hydroxylated α-cristobalite SiO₂(101) (single silanols, 4.9 OH/nm²), band of the Si-O stretch of OH bonded to Ru and Si (one mode per cell) at the reacting site after the step O-H* + Ru(EtCp)(dmpd) → O-Ru(EtCp)* + Hdmpd (dmpd = 2,4-dimethylpentadienyl), 1.6 nm² cell | rev-vdW-DF2 (remark: the product may have lower forms) | average interatomic distance in the bonds that stretch 1.675 Å
bare Ir(111), band of the Ir-F stretch of F bonded to Ir (one mode per cell) at the reacting site after the step MoF6 → MoF5* + F*, 1.0 nm² cell | rev-vdW-DF2 (remark: the product may have lower forms) | average interatomic distance in the bonds that stretch 1.960 Å
β-Si₃N₄(0001) covered with NH₂ (6.0 nm⁻²) and NH (6.0 nm⁻²), band of the Ru-C stretch of CH bonded to two C and Ru (2 modes per cell) at the reacting site after the step N-H* + RuCp2 → N-Ru(C5H5)* + CpH, 1.5 nm² cell | HSE06-D3(BJ) (remark: the product may have lower forms) | average interatomic distance in the bonds that stretch 2.110 Å
bare (0001)-oriented Ru, band of the symmetric C-H stretch of CH3 bonded to N (mixed with the symmetric C-H stretch of CH2 bonded to N and Ru; one mode per cell) at the reacting site after the step NMe2* → MeN=CH2* + H* (earlier: NMe2 is adsorbed alone), 1.0 nm² cell | r2SCAN+rVV10 (remark: the product may have lower forms) | average interatomic distance in the bonds that stretch 1.099 Å | axial component of the bond's Cartesian interatomic force constant 28.1 eV/Å² | assigned motion's contribution to the vibrational band 75 %
hydroxylated (001) surface of monoclinic HfO₂ with 7.6 bridging OH groups per nm², band of the O-H stretch of hydrogen-bonded OH bonded to two Hf (4 modes per cell), 1.1 nm² cell | r2SCAN+rVV10 | average interatomic distance in the bonds that stretch 0.981 Å | axial component of the bond's Cartesian interatomic force constant 40.6 eV/Å² | H-bond length d(H···O) 1.96 Å
amorphous InGaZnO4 with 6.9 OH per nm², band of the W-F stretch of F bonded to W (the 2nd highest in wavenumber of 3 such; one mode per cell) at the reacting site before the step O-WF5* + H2O → O-WF4(OH)* + HF (earlier: WF6 binds at O-H and loses F as HF), 1.2 nm² cell | r2SCAN+rVV10 (remark: one small patch, and a learned potential made the glass) | average interatomic distance in the bonds that stretch 1.902 Å | axial component of the bond's Cartesian interatomic force constant 18.7 eV/Å²
bare (110)-oriented Mo, band of the symmetric Si-C stretch of CH3 bonded to Mo and Si (one mode per cell) at the reacting site before the step Cl* + SiMe3* → SiMe3Cl (earlier: SiMe3Cl dissociates at its bond to Cl), 1.1 nm² cell | PBEsol | average interatomic distance in the bonds that stretch 1.919 Å
hydroxylated α-Al2O3(0001), with 15.3 bridging OH per nm², band of the symmetric Si-Cl stretch of Cl bonded to Si (mixed with the motion of the slab's own bonds; one mode per cell) at the reacting site after the step O-H* + SiCl4 → O-SiCl3* + HCl, 1.4 nm² cell | PBEsol (remark: the product may have lower forms) | average interatomic distance in the bonds that stretch 2.069 Å
bare Al(111), band of the Al-Cl stretch of Cl bonded to Al and Mo (3 modes per cell) at the reacting site after the step MoOCl4 → MoOCl3* + Cl*, 1.1 nm² cell | PBEsol (remark: the product may have lower forms) | average interatomic distance in the bonds that stretch 2.330 Å